Calculated properties

With HSE06 hybrid DFT, we obtain for Al_Zr point defect close to the interface of amorphous ZrO2 on amorphous Al2O3 (within a-ZrO2, 2.7 Å beyond interface 1, first shell of 8 O) (remark: one site in one model; a metastable level; not converged with the cell's size; this method missed its lab check; includes rebonding) a Franck–Condon (vertical) transition level from charge 0 to -1, above E_v of a-ZrO2 of 3.15 eV, an E_rel (q: 0 → -1, after the vertical transition) of 1.97 eV, a Franck–Condon (vertical) transition level from charge -1 to 0, above E_v of a-ZrO2 of -0.03 eV, an E_rel (q: -1 → 0, after the vertical transition) of 1.21 eV and a mass-weighted structural difference between the equilibrium geometries in charge states 0 and -1 of 4.1 amu^½ Å.